First-principles data

monoclinic Ga2Ge2O7 (P2_1/c), carriers: electrons / HSE06 with spin-orbit coupling where it matters, over all directions / conduction-band effective mass 0.33 mₑ
rhombohedral BN (R3m) / r2SCAN+rVV10, without spin-orbit coupling, over all directions / conduction-band effective mass 0.51 mₑ
rhombohedral Dy6OsO12 (R-3) / r2SCAN+rVV10 / conduction-band effective mass 5.57 mₑ
orthorhombic Ge2SiO6 (Pnma) / r2SCAN+rVV10, without spin-orbit coupling, over all directions / conduction-band effective mass 0.38 mₑ
tetragonal Zn2TiO4 (I-42d) / r2SCAN+rVV10, without spin-orbit coupling, over all directions / conduction-band effective mass 0.55 mₑ
hexagonal LuAuO2 (P6_3/mmc) / HSE06 with spin-orbit coupling where it matters, over all directions / conduction-band effective mass 0.46 mₑ
orthorhombic CaNdAlO4 (Pnma) / HSE06 with spin-orbit coupling where it matters, over all directions (remark: without spin-orbit coupling) / conduction-band effective mass 0.53 mₑ
CaO / HSE06 with spin-orbit coupling where it matters, over all directions / conduction-band effective mass 0.55 mₑ [experimental value: CaO (phase not stated): electron mass 0.5 m_e (700 K, Hall mobility)]
InGa3(BO3)4 (P21/c) / r2SCAN+rVV10 / conduction-band effective mass 0.53 mₑ
LuYO3 (R-3) / HSE06 with spin-orbit coupling where it matters, over all directions / conduction-band effective mass 0.46 mₑ
hexagonal SiC (P6cc) / r²SCAN / conduction-band effective mass 0.45 mₑ [experimental value: SiC (α, wurtzite, P63mc): electron mass 0.6 m_e]
tetragonal Cs5HI4 (P4/m) / r2SCAN+rVV10 / conduction-band effective mass 0.68 mₑ
monoclinic Ga4Al2O9 (C2/m), carriers: electrons / HSE06 with spin-orbit coupling where it matters, over all directions / conduction-band effective mass 0.32 mₑ
tetragonal MgCdTe2 (I-42d) / r2SCAN+rVV10, without spin-orbit coupling, over all directions / conduction-band effective mass 0.17 mₑ
tetragonal ZnAs2O4 (P4_2/mbc) / r²SCAN / conduction-band effective mass 1.07 mₑ
monoclinic Li2TeO4 (P2_1/c) / r2SCAN+rVV10 / conduction-band effective mass 0.72 mₑ